compound  symmetry  case  theory  remark  result
F-for-O substitution in amorphous In-Zn oxide with 1 In to every 5 Zn  -  O site with original O–Zn bond lengths of 1.93, 1.99, 2.04 and 2.07 Å, EF at the CBM, referenced to ½F2 and ½O2  HISS  a learned potential made the glass; not checked against measurements; one site in one model  formation energy at charge +1 -1.85 eV
substitutional Cl at the O site in low-density amorphous InGaZnO4 (ρ = 5.53 g/cm³)  -  O site, host bond lengths O–Zn 2.07 Å, O–In 2.09 Å, O–In 2.15 Å, O–Zn 2.17 Å, Fermi energy at the conduction-band edge, μ referenced to ½Cl2 and ½O2  HISS  a learned potential made the glass; not checked against measurements; one site in one model; includes a lasting rearrangement of the glass  formation energy at charge +1 2.17 eV
atomic N on Cl-precovered Rh(111) (6.0 Cl/nm²)  -  supercell area of 1.01 nm²  optB88-vdW//rev-vdW-DF2  the same calculation in rev-vdW-DF2 missed its lab check on clean surfaces  formation energy (reference species: NH3(g), H2(g)) 0.94 eV; E_ads − E_ads(clean surface), positive if weaker 0.57 eV
Mo(C6H6) on O/Mo(321) at an O precoverage of 16.2 atoms/nm²  -  supercell area of 1.11 nm²  RPBE//rev-vdW-DF2  the same calculation in rev-vdW-DF2 missed its lab check on clean surfaces; an adsorbed state may be short-lived  formation energy referenced to solid Mo and gas-phase CH4 and H2 6.66 eV
interstitial H near the β-Ga2O3(-201)/a-SiO2 interface  -  1.6 Å into the amorphous SiO2 from interface 2, bonded to 1 O at charge +1, bonded to 1 Ga at charge -1, Fermi level at the VBM of β-Ga2O3, against H2 molecules  HISS  one site in one model; the H stays a proton, with its electrons on the stack's own atoms; not checked against measurements  formation energy of the defect with charge q = 0 2.11 eV
H atom on the mixed Co/Si-terminated CoSi(100) surface bearing 3.4 CH2CHCH2/nm²  -  supercell area of 1.17 nm²  optB88-vdW//rev-vdW-DF2  the same calculation in rev-vdW-DF2 missed its lab check on clean surfaces  formation energy relative to H2(g) -0.12 eV; E_ads − E_ads(clean surface), positive if weaker 0.08 eV
AuAl2  Fm-3m  neutral Al vacancy  PBEsol on r²SCAN geometries  not checked against measurements  E_f (bulk Al reference) 1.92 eV
AlH(acac) adsorbed on Al/Cu-terminated θ-CuAl2(101)  -  acac: acetylacetonate  optB88-vdW//rev-vdW-DF2  the same calculation in rev-vdW-DF2 missed its lab check  formation energy relative to Al(s), CH4(g), H2O(g) and H2(g) 2.20 eV
Ir(CH2CH)(C2H4)(acac) adsorbed on the Ir(100) surface  -  acac: acetylacetonate  RPBE//rev-vdW-DF2  the same calculation in rev-vdW-DF2 missed its lab check  formation energy relative to Ir(s), CH4(g), H2O(g) and H2(g) 10.31 eV
Al vacancy near the interface of SiO2 on polar Al0.25Ga0.75N surfaces  -  3.1 Å into the Al0.25Ga0.75N from interface 1, the metal face, (0001), of Al0.25Ga0.75N against SiO2, at a site bonded to 4 N, Fermi level at the VBM of Al0.25Ga0.75N, against fcc Al  HSE06  one site in one model; not converged with the cell's size; a hybrid's energy for a metal is a doubtful reference; not checked against measurements  formation energy of the defect with charge q = -2 12.19 eV
V_Si near the interface of SiO2 on the polar faces of 4H-SiC, model 4  -  1.3 Å into the 4H-SiC from interface 2, the C face, (000-1), of 4H-SiC against SiO2, at a site bonded to 4 C, Fermi level at the VBM of 4H-SiC, against Si  HISS  one site in one model; the defect moves or rebonds away from this site; not checked against measurements  formation energy of the defect with charge q = -1 7.18 eV; formation energy of the defect with charge q = -2 11.18 eV
O-site N near the a-Al2O3/a-InGa3Zn2O8 interface  -  5.2 Å into the amorphous Al2O3 from interface 1, at a site bonded to 4 Al, Fermi level at the VBM of amorphous InGa3Zn2O8, against N2 molecules and O2 molecules  HSE06  one site in one model; not checked against measurements  formation energy of the defect with charge q = 0 5.25 eV; formation energy of the defect with charge q = -1 7.49 eV
interstitial O in amorphous In-Ga-Zn oxide (In:Ga:Zn = 2:1:2)  -  at a site where it rests at charge 0 as a peroxide ion, with O bonded to Ga at 1.88 Å, In at 2.24 Å, and O bonded to In at 2.19 Å, In at 2.24 Å, Fermi level at the conduction band minimum, against ½O2  HISS  a learned potential made the glass; not checked against measurements, and a related check on crystals missed; one site in one model; includes a lasting rearrangement of the glass  formation energy at charge -2 -1.63 eV
AlH(CH3) adsorbed on Al-terminated RuAl(100) precovered with 1.9 dmbd per nm²  -  1.61 nm² cell, dmbd: 2,3-dimethylbutadiene  RPBE//rev-vdW-DF2  the same calculation in rev-vdW-DF2 missed its lab check on clean surfaces; the program warned about an electronic state  formation energy with respect to solid Al and gas-phase CH4 0.54 eV
AlH3Cl adsorbate on Al/Cu-terminated η2-CuAl(001) slab (axes b < c < a)  -  -  rev-vdW-DF2  this method missed its lab check  formation energy referenced to solid Al and gas-phase HCl and H2 -2.74 eV
Al vacancy near the interface of pseudomorphic Al0.5Ga0.5N on GaN(0001)  -  4.1 Å into the Al0.5Ga0.5N from interface 1, the Ga face, (0001), of GaN against Al0.5Ga0.5N, at a site bonded to 4 N, Fermi level at the VBM of GaN, against fcc Al  r2SCAN  one site in one model; not checked against measurements  formation energy of the defect with charge q = 0 9.33 eV; formation energy of the defect with charge q = -1 10.26 eV; formation energy of the defect with charge q = -2 11.63 eV; formation energy of the defect with charge q = -3 13.24 eV
CH2CHNCH/NiAl(100) (Al-terminated)  -  -  r²SCAN+rVV10//rev-vdW-DF2  the same calculation in rev-vdW-DF2 missed its lab check  formation energy referenced to gas-phase CH4, NH3 and H2 2.94 eV
O interstitial near the o-Hf0.5Zr0.5O2(100)/a-SiO2 interface  -  1.6 Å into the orthorhombic Hf0.5Zr0.5O2 from interface 2, bonded to 2 Hf + 1 O + 1 Zr at charge +2, bonded to 1 Hf + 2 Zr at charge -2, Fermi level at the VBM of orthorhombic Hf0.5Zr0.5O2, against O2 molecules  HSE06  one site in one model; its depth differs with its charge; not checked against measurements  formation energy of the defect with charge q = +2 -0.76 eV
interstitial O near the interface of Al2O3 on As-terminated In0.5Ga0.5As(001)  -  8.6 Å into the In0.5Ga0.5As from interface 1, the upper As-terminated (001) face of In0.5Ga0.5As against Al2O3, bonded to 1 As + 1 Ga at charge 0, bonded to 2 Ga + 2 In at charge -2, Fermi level at the VBM of In0.5Ga0.5As, against O2 molecules  HSE06  one site in one model; its depth differs with its charge; not checked against measurements  formation energy of the defect with charge q = -2 1.10 eV
O vacancy in amorphous Sn–Zn–O with a cation ratio Sn:Zn of 1:1  -  mean over 14 sampled sites with 2 Sn + 1 Zn around O, Fermi level at the conduction band bottom, relative to ½O2  HSE06  a learned potential made the glass; not checked against measurements  formation energy at charge +2 3.36 eV
SiH2I* on Si-terminated CoSi2(111) precovered by CH2CHCH2* at 6.3 nm⁻²  -  supercell area of 1.12 nm²  optB88-vdW//rev-vdW-DF2  the same calculation in rev-vdW-DF2 missed its lab check on clean surfaces; the surface itself rearranges; the layer rearranges into a higher form than its reference, and a lower one may exist; the search may have missed a lower arrangement of the layer  formation energy referenced to gas-phase SiH4, HI and H2 0.21 eV; E_ads − E_ads(clean surface), positive if weaker 1.97 eV
Ru(C6H6) adsorbed on Ru/Si-terminated CsCl-type RuSi(110) precovered with 14.4 Si per nm²  -  supercell area of 0.97 nm²  r²SCAN+rVV10//rev-vdW-DF2  the same calculation in rev-vdW-DF2 missed its lab check on clean surfaces; the surface itself rearranges  formation energy referenced to solid Ru and gas-phase CH4 and H2 6.06 eV; E_ads − E_ads(clean surface), positive if weaker -0.38 eV
SiH3SiHSiH3* on Si-terminated Mo3Si(110) precovered by N(CH3)2* at 3.7 nm⁻²  -  supercell area of 1.35 nm²  RPBE//rev-vdW-DF2  the same calculation in rev-vdW-DF2 missed its lab check on clean surfaces; the layer rearranges into a higher form than its reference, and a lower one may exist; an adsorbate has partly split; the search may have missed a lower arrangement of the layer  formation energy (reference species: SiH4(g), H2(g)) -0.44 eV; E_ads − E_ads(clean surface), positive if weaker 0.64 eV
CH3O/Ru(0001) precovered with hfac at a density of 1.3 nm⁻²  -  1.59 nm² cell, hfac: hexafluoroacetylacetonate  r²SCAN+rVV10//rev-vdW-DF2  the same calculation in rev-vdW-DF2 missed its lab check on clean surfaces  formation energy referenced to gas-phase CH4, H2O and H2 0.17 eV